DFT results

- Hg<sub>2</sub>MnZnS<sub>2</sub>Se<sub>2</sub> (space group P1), +3% (001) biaxial strain, out-of-plane dimension fixed: PBEsol highest Γ-point phonon frequency of the simulation cell 257.6 cm-1, largest single-site spin moment (m<sub>max</sub>) 4.166 Bohr magnetons, strain energy 15.89 meV/atom, mean in-plane stress (negative in compression) 3.375 GPa